{"compound": "Co3LaO6", "space_group": "C2/m, No. 12", "system": "temperature: 300, mass of: La, mass: 21.0", "method": "Boltzmann equation in r²SCAN+U, with La's mass set to 21", "mean lattice thermal conductivity at 300 K by the Boltzmann equation in r2SCAN+U, with one element's mass changed [W/(m K)]": 42.07, "lattice thermal conductivity in its best direction at 300 K by the Boltzmann equation in r2SCAN+U, with one element's mass changed [W/(m K)]": 58.71, "lattice thermal conductivity in its worst direction at 300 K by the Boltzmann equation in r2SCAN+U, with one element's mass changed [W/(m K)]": 18.42, "ratio of the best direction's lattice thermal conductivity to the worst's at 300 K by the Boltzmann equation in r2SCAN+U, with one element's mass changed": 3.19, "mean lattice thermal conductivity with one isotope of each element at 300 K by the Boltzmann equation in r2SCAN+U, with one element's mass changed [W/(m K)]": 42.11, "mean width of the phonons, as a share of their frequency, at 300 K by the Boltzmann equation in r2SCAN+U, with one element's mass changed [%]": 0.5}